First-principles data

Q: What does r²SCAN+rVV10 give for the surface of amorphous HfO2, initially clean, with HCl adsorbed at an areal density of 0.8 nm⁻² (1.20 nm^2 surface supercell) (remark: one patch of a glass that a learned potential made)?
A: The mean Bader charge of added Cl bonded to 1 Hf is -0.68 e and the d_Cl-Hf (avg.), added Cl bound to 1 Hf is 2.386 Å.

Task: estimate the r²SCAN+rVV10 result for initially bare Ni(111), after adsorbing 1.6 S per nm² (0.62 nm² cell) (remark: its electronic state is in doubt).
Answer: mean QTAIM charge of added sulfur bonded to 3 neighbouring Ni in an fcc hollow -0.53 e and average S-Ni bond length for added S at an fcc hollow site bonded to 3 Ni 2.143 Å

Task: estimate the r²SCAN+rVV10 result for initially bare monoclinic ZrO2(-111), after adsorbing 10.5 HBr per nm² (1.33 nm² cell) (remark: a rebuilt layer, which a real surface needn't reach).
Answer: mean Bader charge of added Br bonded to 1 Zr -0.59 e and d_Br-Zr (avg.), added Br bound to 1 Zr 2.600 Å

Task: estimate the r²SCAN+rVV10 result for initially unpassivated copper (100) surface with iodine adsorbed to an areal density of 11.8 atoms/nm² (1.01 nm^2 surface supercell) (remark: a rebuilt layer, which a real surface needn't reach).
Answer: mean Bader charge of added I bonded to 4 Cu -0.24 e and d_I-Cu (avg.), added I bound to 4 Cu 2.684 Å

Task: estimate the r²SCAN+rVV10 result for Br-substituted, initially bare wurtzite ZnO(10-10) (3.0 O nm⁻² removed, 2 Br added per O removed) (1.34 nm^2 surface supercell) (remark: a rebuilt layer, which a real surface needn't reach).
Answer: mean Bader charge of added Br bonded to 2 Zn -0.53 e and d_Br-Zn (avg.), added Br bound to 2 Zn 2.468 Å

Task: estimate the r²SCAN+rVV10 result for initially clean bixbyite In2O3(111) with 1.7 O atoms per nm² each replaced by 2 Br (1.78 nm^2 surface supercell).
Answer: mean Bader charge of added Br bonded to 2 In -0.60 e and d_Br-In (avg.), added Br bound to 2 In 2.782 Å

Q: What does r²SCAN+rVV10 give for initially unpassivated platinum (110) surface with chlorine adsorbed to an areal density of 2.3 atoms/nm² (0.87 nm^2 surface supercell) (remark: its electronic state is in doubt; r2SCAN+rVV10's magnetism here may be an artefact)?
A: The mean Bader charge of added Cl bonded to 2 Pt is -0.32 e and the d_Cl-Pt (avg.), added Cl bound to 2 Pt is 2.365 Å.

Q: What does r²SCAN+rVV10 give for F-modified α-quartz SiO2(0001) with F in place of 6.3 OH per nm², on a surface of 9.7 geminal silanols per nm² (1.44 nm^2 surface supercell)?
A: The mean Bader charge of added F bonded to 1 Si is -0.86 e and the d_F-Si (avg.), added F bound to 1 Si is 1.573 Å.

Q: What does r²SCAN+rVV10 give for initially unpassivated molybdenum (100) surface with nitrogen adsorbed to an areal density of 15.2 atoms/nm² (0.79 nm^2 surface supercell) (remark: a rebuilt layer, which a real surface needn't reach; r2SCAN+rVV10's magnetism here may be an artefact)?
A: The mean Bader charge of added N bonded to 3 Mo is -1.33 e and the d_N-Mo (avg.), added N bound to 3 Mo is 2.032 Å.

Task: estimate the r²SCAN+rVV10 result for initially bare bixbyite Y2O3(111), after adsorbing 6.2 HF per nm² (1.94 nm² cell) (remark: a rebuilt layer, which a real surface needn't reach).
Answer: mean Bader charge of added F bonded to 3 Y -0.85 e and d_F-Y (avg.), added F bound to 3 Y 2.405 Å

Q: What does r²SCAN+rVV10 give for initially unpassivated ruthenium (10-10) surface with oxygen adsorbed to an areal density of 2.2 atoms/nm² (0.92 nm^2 surface supercell) (remark: r2SCAN+rVV10's magnetism here may be an artefact)?
A: The mean Bader charge of added O bonded to 3 Ru is -0.89 e and the d_O-Ru (avg.), added O bound to 3 Ru is 2.015 Å.

Q: What does r²SCAN+rVV10 give for restructured a-Si3N4 with NH2 and NH groups after substituting Br for 3.4 NH2 groups per nm² (1.16 nm^2 surface supercell) (remark: a rebuilt layer, which a real surface needn't reach; one patch of a glass that a learned potential made)?
A: The mean Bader charge of added Br bonded to 1 Si is -0.73 e and the d_Br-Si (avg.), added Br bound to 1 Si is 2.254 Å.

Task: estimate the r²SCAN+rVV10 result for HBr adsorbed on clean Ge(100)-p(2×2) with tilted dimers, 3.1 molecules nm⁻² (1.28 nm^2 surface supercell).
Answer: mean Bader charge of added Br bonded to 1 Ge -0.46 e and d_Br-Ge (avg.), added Br bound to 1 Ge 2.331 Å

Q: What does r²SCAN+rVV10 give for initially bare Al(111), after adsorbing 7.3 I per nm² (0.83 nm² cell) (remark: a rebuilt layer, which a real surface needn't reach)?
A: The mean Bader charge of added I bonded to 1 Al is -0.73 e and the d_I-Al (avg.), added I bound to 1 Al is 2.489 Å.

Task: estimate the r²SCAN+rVV10 result for initially unpassivated iridium (100) surface with hydrogen adsorbed to an areal density of 6.8 atoms/nm² (1.18 nm^2 surface supercell).
Answer: mean Bader charge of added H bonded to 2 Ir -0.15 e and d_H-Ir (avg.), added H bound to 2 Ir 1.788 Å

Task: estimate the r²SCAN+rVV10 result for initially bare amorphous InGaZnO4, after adsorbing 6.0 HF per nm² (1.16 nm² cell) (remark: a rebuilt layer, which a real surface needn't reach; one patch of a glass that a learned potential made).
Answer: mean Bader charge of added H bonded to 1 O 0.61 e and d_H-O (avg.), added H bound to 1 O 0.972 Å

Q: What does r²SCAN+rVV10 give for initially bare W(110), after adsorbing 4.7 Cl per nm² (0.85 nm² cell)?
A: The mean Bader charge of added Cl bonded to 3 W is -0.63 e and the d_Cl-W (avg.), added Cl bound to 3 W is 2.553 Å.

Task: estimate the r²SCAN+rVV10 result for the hydroxylated (010) face of beta-Ga2O3, bearing 5.8 terminal and 5.8 bridging OH per square nanometer, onto which 0.7 HF per square nanometer have been adsorbed (1.37 nm^2 surface supercell).
Answer: mean Bader charge of added F bonded to 1 Ga -0.78 e and d_F-Ga (avg.), added F bound to 1 Ga 1.839 Å

Task: estimate the r²SCAN+rVV10 result for a rearranged form of bare C54-TiSi2(001), after adsorbing 3.8 H per nm² (1.57 nm² cell).
Answer: mean Bader charge (added H bonded to 1 Si and 1 Ti) -0.68 e, mean H-Ti bond length (added H bonded to 1 Si and 1 Ti) 1.966 Å and mean H-Si bond length (added H bonded to 1 Si and 1 Ti) 1.605 Å

Task: estimate the r²SCAN+rVV10 result for initially bare Si0.5Ge0.5(100), with buckled dimers (p(2×2)), after adsorbing 6.5 F per nm² (1.23 nm^2 surface supercell) (remark: a rebuilt layer, which a real surface needn't reach; one random arrangement of the alloy).
Answer: mean Bader charge of added F bonded to 1 Si -0.87 e and d_F-Si (avg.), added F bound to 1 Si 1.594 Å

Q: What does r²SCAN+rVV10 give for an AlN(10-10) slab with 9.7 HF per nm² adsorbed on its originally bare surface (0.93 nm^2 surface supercell) (remark: a rebuilt layer, which a real surface needn't reach)?
A: The mean Bader charge of added H bonded to 1 N is 0.43 e and the d_H-N (avg.), added H bound to 1 N is 1.023 Å.

Task: estimate the r²SCAN+rVV10 result for the hydroxylated (111) face of MgO with chlorine in place of 6.6 of the original 13.1 bridge-bonded OH groups per square nanometer (0.92 nm^2 surface supercell).
Answer: mean Bader charge of added Cl bonded to 3 Mg -0.87 e and d_Cl-Mg (avg.), added Cl bound to 3 Mg 2.434 Å

Task: estimate the r²SCAN+rVV10 result for cubic TaN(100), bare before modification, with each of 2.6 N per nm² replaced by 3 Cl (0.77 nm^2 surface supercell) (remark: r2SCAN+rVV10's magnetism here may be an artefact; the starting surface has a lower form).
Answer: mean Bader charge of added Cl bonded to 1 Ta -0.57 e and d_Cl-Ta (avg.), added Cl bound to 1 Ta 2.321 Å

Q: What does r²SCAN+rVV10 give for a reorganized amorphous Al2O3 surface with fluorine after HF adsorption to a coverage of 5.4 nm⁻² (1.11 nm^2 surface supercell) (remark: a rebuilt layer, which a real surface needn't reach; one patch of a glass that a learned potential made)?
A: The mean Bader atomic charge qB of added F bonded to 2 neighboring Al, one or more of them over 0.6 Å higher than the F is -0.91 e and the ⟨d(F–Al)⟩ for added F with 2-fold Al coordination and at least one bonded Al more than 0.6 Å above it is 1.863 Å.

Task: estimate the r²SCAN+rVV10 result for pristine rutile TiO2(110) after substitution of 2 F for each of 5.2 O/nm² (1.15 nm^2 surface supercell) (remark: sensitive to the slab's thickness).
Answer: mean Bader charge of added F bonded to 1 Ti -0.57 e and d_F-Ti (avg.), added F bound to 1 Ti 1.745 Å

Task: estimate the r²SCAN+rVV10 result for H-covered Si(100) at 5.1 H atoms/nm², starting from the clean p(2×2) buckled-dimer surface (1.18 nm^2 surface supercell).
Answer: mean Bader charge of added H bonded to 1 Si -0.67 e and d_H-Si (avg.), added H bound to 1 Si 1.493 Å

Q: What does r²SCAN+rVV10 give for H adsorbed on clean NiAl(110), coverage 4.3 nm⁻² (0.92 nm^2 surface supercell)?
A: The mean Bader charge (added H bonded to 1 Al and 2 Ni) is -0.45 e, the mean H-Ni bond length (added H bonded to 1 Al and 2 Ni) is 1.680 Å and the mean H-Al bond length (added H bonded to 1 Al and 2 Ni) is 1.998 Å.

Task: estimate the r²SCAN+rVV10 result for a GaN(10-10) slab with 1.0 HCl per nm² adsorbed on its originally bare surface (0.99 nm^2 surface supercell).
Answer: mean Bader charge of added Cl bonded to 1 Ga -0.64 e and d_Cl-Ga (avg.), added Cl bound to 1 Ga 2.167 Å

Q: What does r²SCAN+rVV10 give for 4H-SiC(0001), with one H on each top Si atom, after adsorbing 12.2 O per nm² (0.98 nm^2 surface supercell) (remark: a rebuilt layer, which a real surface needn't reach; on the hexagonally stacked one of this polytype's two terraces)?
A: The mean Bader atomic charge qB of added O bonded to 2 neighboring Si, one or more of them over 0.6 Å higher than the O is -1.70 e and the ⟨d(O–Si)⟩ for added O with 2-fold Si coordination and at least one bonded Si more than 0.6 Å above it is 1.624 Å.